{"formula": "InGaAlSb3", "sg": "Imm2", "xc": "PBEsol", "ρ_calc [g/cm³]": 5.189, "mean NN distance [angstrom]": 2.692, "lattice constant a [angstrom]": 4.430, "b-axis lattice constant [angstrom]": 4.437, "cell length c [angstrom]": 18.78, "mean distance d_avg of the 4 nearest atoms from the Sb site [angstrom]": 2.715}
{"formula": "YScGaN3", "sg": "P3m1", "xc": "PBEsol", "elastic constant C13 [GPa]": 100.4, "elastic constant C33 [GPa]": 378.4, "elastic constant C44 [GPa]": 79.95, "VRH Poisson's ratio": 0.317, "polycrystalline longitudinal sound velocity [km/s]": 7.193, "polycrystalline transverse sound velocity [km/s]": 3.723}
{"formula": "TaMo", "sg": "P4/nmm", "xc": "WC", "remark": "doubtful: it includes the strain energy of another functional's geometry", "formation energy [eV/atom]": -0.1}
{"formula": "AlRu", "sg": "P6_3/mmc", "case": "fixed AlCu cell", "xc": "PBEsol", "θD from elastic constants [K]": 538.8}